r2SCAN run on Ba2NiCuP2 in No. 187 finished: avg. Bader charge (Ba) = 1.27 e, avg. Bader charge (Ni) = -0.16 e, avg. Bader charge (Cu) = 0.00 e, avg. Bader charge (P) = -1.19 e
r2SCAN run on La6Rh3Au in No. 11 finished: avg. Bader charge (La) = 1.20 e, avg. Bader charge (Rh) = -1.87 e, avg. Bader charge (Au) = -1.63 e
r2SCAN run on CuMg30AlO32 in No. 123 finished: avg. Bader charge (Cu) = 0.64 e, avg. Bader charge (Mg) = 1.74 e, avg. Bader charge (Al) = 2.58 e, avg. Bader charge (O) = -1.73 e
r2SCAN run on MgAgGa2 in No. 139 finished: avg. Bader charge (Mg) = 1.58 e, avg. Bader charge (Ag) = -0.62 e, avg. Bader charge (Ga) = -0.48 e
r2SCAN+rVV10 run on Rb4MgCl6 in No. 167 finished: avg. Bader charge (Rb) = 0.86 e, avg. Bader charge (Mg) = 1.74 e, avg. Bader charge (Cl) = -0.86 e
r2SCAN run on ScMgB in No. 164 finished: avg. Bader charge (Sc) = 1.31 e, avg. Bader charge (Mg) = -0.29 e, avg. Bader charge (B) = -1.01 e
r2SCAN+rVV10 run on Ag2HgI3Br in No. 8 finished: avg. Bader charge (Ag) = 0.37 e, avg. Bader charge (Hg) = 0.50 e, avg. Bader charge (I) = -0.25 e, avg. Bader charge (Br) = -0.47 e
r2SCAN run on Zr2Nb in No. 129 finished: avg. Bader charge (Zr) = 0.22 e, avg. Bader charge (Nb) = -0.43 e
r2SCAN+rVV10 run on C21H16OS in No. 2 finished: avg. Bader charge (C) = 0.01 e, avg. Bader charge (H) = 0.06 e, avg. Bader charge (O) = -1.15 e, avg. Bader charge (S) = 0.10 e
r2SCAN+rVV10 run on Na4SrBr6 in No. 63 finished: avg. Bader charge (Na) = 0.87 e, avg. Bader charge (Sr) = 1.61 e, avg. Bader charge (Br) = -0.85 e
r2SCAN+U run on CuTiF6 in No. 2 finished: avg. Bader charge (Cu) = 1.52 e, avg. Bader charge (Ti) = 2.60 e, avg. Bader charge (F) = -0.69 e
r2SCAN run on Sr2Cu2CoO2Se2 in I4/mmm finished: avg. Bader charge (Sr) = 1.53 e, avg. Bader charge (Cu) = 0.34 e, avg. Bader charge (Co) = 1.17 e, avg. Bader charge (O) = -1.39 e, avg. Bader charge (Se) = -1.06 e
r2SCAN run on LaSc2O4 in Cmcm finished: avg. Bader charge (La) = 1.89 e, avg. Bader charge (Sc) = 1.93 e, avg. Bader charge (O) = -1.44 e
r2SCAN run on NaGa(SeO4)2 in No. 12 finished: avg. Bader charge (Na) = 0.91 e, avg. Bader charge (Ga) = 2.11 e, avg. Bader charge (Se) = 3.01 e, avg. Bader charge (O) = -1.13 e
r2SCAN run on Ti5Rh4Cu in No. 123 finished: avg. Bader charge (Ti) = 1.41 e, avg. Bader charge (Rh) = -1.48 e, avg. Bader charge (Cu) = -1.16 e
r2SCAN run on Na4U3NpN8 in No. 166 finished: avg. Bader charge (Na) = 0.84 e, avg. Bader charge (U) = 2.38 e, avg. Bader charge (Np) = 2.12 e, avg. Bader charge (N) = -1.58 e